DFT results

With ωB97M-V//r2SCAN+rVV10, we obtain for N2O adsorbed on α-cristobalite SiO2(101) with 2.4 × 10¹⁴ OSiMe3 and 2.4 × 10¹⁴ OH per cm² (associative (non-dissociative) adsorption at 0.61 nm⁻²) (remark: not checked against measurements; one of several forms of this termination; at best metastable, as a reacted form is lower in r2SCAN+rVV10) an E_ads (negative for stable adsorption) of -0.38 eV.